LAK on r2SCAN geometries gives an O atom (bonded to 1 In, 2 Ga and 1 Zn; 3.06 Å from the defect) at an O vacancy holding one H (charge -1; as H on metal; the missing O was bonded to 1 Ga and 2 Zn; nearest metals Zn at 1.3 Å, Zn at 1.6 Å, Ga at 1.7 Å, In at 3.1 Å and Zn at 3.5 Å) in low-density non-crystalline InGaZnO4 (mass density 5.24 g/cm³) (remark: such values missed their lab check; a learned potential made the glass; metals trap two of the electrons, and in HSE06 such forms are almost never as stable as charge +1) an oxygen-17 quadrupolar coupling C_Q of 2.68 MHz.

r2SCAN+rVV10 with PBEsol's Born charges and ε∞ gives perovskite SrHfO3 with 2 Al substituting for Hf and 1 O vacancy per 8 formula units (lowest arrangement found, stress-free, space group Amm2, pseudocubic axes a ≤ b ≤ c, single domain at 0 K and fixed strain) (remark: this method missed its lab check) a directionally averaged static relative permittivity ε_r of 24.9, an a-axis static dielectric constant of 23.5, a static dielectric tensor component ε_bb of 23.5 and a static dielectric tensor component ε_cc of 27.6.